Computed values

When the product complex of the gas-phase abstraction Sc(Me-amd)3 + OH → Sc(CH3NC(CH3)NCH2)(Me-amd)2 + H2O (doublet; Me-amd: N,N'-dimethylacetamidinate) is calculated with PBE0-D3(BJ)//ωB97X-D3(BJ) (remark: not checked against measurements), the enthalpy at 298 K relative to the separated reactants is -174.2 kJ/mol.